DFT results

| crystal | system | theory | remark | initial-state Ga 1s core-level shift (CLS) from the mean Ga binding energy in the defect-free film [eV] | Ga 1s binding energy shift without final-state effects, relative to the same atom in the absence of the defect [eV] |
|---|---|---|---|---|---|
| amorphous InGaZnO4 | Ga atom (neighbours O at 1.84, 1.85 and 1.87 Å; H at 1.69 Å; nearest metal Ga at 2.97 Å; 1.69 Å from the defect) at interstitial H (charge -1; as H on metal; nearest metals Ga at 1.7 Å, Zn at 1.7 Å, Ga at 3.0 Å, In at 3.3 Å and Ga at 3.4 Å) | r2SCAN meta-GGA | not checked against measurements; a learned potential made the glass; the structure isn't a minimum in HSE06; usually not the lowest form at this charge; without the cell's charged background, about 0.2 eV higher per unit of positive charge; with the core hole its sign may differ | -0.03 | 0.04 |
| amorphous Ga₂O₃ (a-Ga₂O₃) | Ga atom (bonded to 4 O; 3.84 Å from the defect) at an O vacancy (charge 0; the missing O was bonded to 3 Ga; nearest metals Ga at 1.3 Å, Ga at 1.8 Å, Ga at 1.9 Å, Ga at 3.2 Å and Ga at 3.4 Å) | r2SCAN meta-GGA | not checked against measurements; a learned potential made the glass; includes a lasting rearrangement of the glass; with the core hole its sign may differ | 0.49 | 0.15 |